Simulation summary

formula	space group	case	functional	result
In5Te6Cl3	Pm	-	r2SCAN+rVV10	atomic volume 37 Å³ per atom
HgAl2Te4	I-4	-	evGW0	calculated E_gap 2.4 eV
Zr2Se3	C2/m	-	r2SCAN, from the optical spectrum	intraband plasma frequency 3.72 eV
NiGeS	P2_13	-	r2SCAN	enthalpy of formation -0.4 eV/atom
SrCd2Br3Cl3	P31m	-	r2SCAN+D3	enthalpy of formation -1.7 eV/atom
NaBiP2Se6	Pc	-	r2SCAN	magnetic moment per atom 0.0 Bohr magnetons per atom
Y2GeS	R-3m	temperature: 300	PET-OMAD, anharmonic (SCPH), static frequency at 300 K, on a structure that the potential relaxed and DFT didn't	static frequency of the lowest-lying zone-centre optic mode at 300 K by SCPH with a machine-learning interatomic potential 133 1/cm
KCuS	P6_3/mmc	-	r2SCAN	r2SCAN-calculated ε_inf 5.53
Na2B2O3(OH)2	P2/c	-	HSE06	static εr 6
RbPb2Cl5	I4/mcm	-	PBEsol	atomic volume 28 Å³ per atom
AcSbTe	P4/nmm	-	r2SCAN, from the optical spectrum	intraband plasma frequency 4.27 eV
Ge2Cl	P-3m1	-	HSE06	calculated E_gap 1.0 eV
NaGa2	Imma	-	r2SCAN	atomic volume 20 Å³ per atom
Rb3H2(OH)	P2/m	-	HSE06	calculated smallest valence-to-conduction band separation at the same k-point 4.52 eV
NbBeSi	P4/nmm	-	r2SCAN	atomic volume 13 Å³ per atom
NaSnP	P6_3mc	-	r2SCAN	mass per unit volume 3.74 g/cm³; E_coh 2.97 eV/atom
Hf3Zr3CoTe2	P-62m	-	r2SCAN+rVV10	magnetic moment per atom 0.0 Bohr magnetons per atom
PbBi2MgTe5	P3m1	-	r2SCAN	atomic volume 34 Å³ per atom
K2PbI2F2	I4/mmm	-	optB86b-vdW	enthalpy of formation -1.9 eV/atom
Ca2AuN	Cmcm	-	r2SCAN+rVV10, for the best-conducting or the mean polarisation	lowest plasmon resonance energy (max-conductivity or avg. polarization) 1.01 eV
KTlZr2Te4	R-3m	-	r2SCAN	calculated E_gap 0.0 eV
LiGeI3	Imm2	-	r2SCAN+rVV10	magnetic moment per atom 0.0 Bohr magnetons per atom
tin(II) bromide iodide (SnIBr)	Pnma	-	rev-vdW-DF2	enthalpy of formation -0.7 eV/atom
HfZr2Ga2	P4/mbm	-	r2SCAN	enthalpy of formation -0.6 eV/atom